First-principles data

HSE predicts that the scandium–fluorine complex (Sc_Si–F_i) in 4H-carborundum (in its lowest form at each charge) (remark: not checked against measurements) has an Ω_rel for q = +1 with EF at the valence-band maximum of 18.5 Å^3, a relaxation volume at charge +1, Fermi level at the bottom of the conduction band of 18.9 Å^3, a formation energy shift per percent of tensile biaxial (001) strain, q = +1, at EF = EV of -434 meV/%, a strain derivative of the defect formation energy for uniaxial stress along [100] (tensile strain positive), charge state +1, EF at the VBM, minimum over defect orientations of -176 meV/% and a maximum strain derivative of the defect formation energy over orientations, uniaxial tension along [100], charge state +1, Fermi level at the VBM of -164 meV/%.